First-principles data

* short-circuited Ir(111)/ZrO2(001)/Ir(111) capacitor with a polar Pca2_1 film, thickness 8 cation planes, fcc-Ir strained in plane to the ferroelectric, atomically sharp interfaces, monodomain, polarization with respect to the cubic fluorite phase: LDA on r2SCAN+rVV10 geometries (remark: not checked against measurements; the electrode is strained by up to 6.2%) out-of-plane E-field in the film (negative if depolarizing) -1.5 MV/cm
* metal-ferroelectric-metal stack of (001)-oriented P4mm BaTiO3 and Pt(001) electrodes at zero bias, 17-cation-layer film, TiO2 termination, biaxial epitaxial strain of -2%, fcc-Pt strained to the film lattice, abrupt monodomain model: r2SCAN+rVV10 (remark: not checked against measurements; sensitive to the k-mesh; carriers spilled into the film in r2SCAN+rVV10, so barriers and fields reflect a pinned band edge, not the interface) out-of-plane E-field in the film (negative if depolarizing) -2.3 MV/cm
* a shorted capacitor of polar (Pca21) Hf0.5Zr0.5O2 (001) between Ti-ended TiN(111) electrodes, 8 cation planes thick, ordered alloy, rock-salt TiN strained to fit the film, abrupt single-domain model, polarization counted from cubic fluorite, with 1/2 O removed for each outermost cation at its top interface, polarized away from the top interface: LDA on r2SCAN+rVV10 geometries (remark: not checked against measurements; the film became distorted at an interface) out-of-plane E-field in the film (negative if depolarizing) -2.4 MV/cm
* a shorted capacitor of polar (Pca21) Hf0.5Zr0.5O2 (001) between Mo(110) electrodes, 8 cation planes thick, ordered alloy, bcc Mo strained to fit the film, abrupt single-domain model, polarization counted from cubic fluorite, with Nb in place of all the outermost cations and 1/2 O added for each outermost cation at its top interface, polarized away from the top interface: LDA on r2SCAN+rVV10 geometries (remark: not checked against measurements) out-of-plane E-field in the film (negative if depolarizing) -3.4 MV/cm